First-principles data

DFT (r2SCAN) run on tetragonal Fe₂CoGe in P4/mmm, No. 123, (100)-plane biaxial strain: +1% finished: density of states N(E) averaged over approximately EF ± 0.2 eV = 0.627 states/eV per atom, average band velocity magnitude at EF = 4.299 10⁵ m/s, spin polarization near EF = -45.39 %, maximum local spin moment = 2.921 μB, strain energy = 1.421 meV/atom, mean in-plane normal stress in the tension-positive convention = 1.714 GPa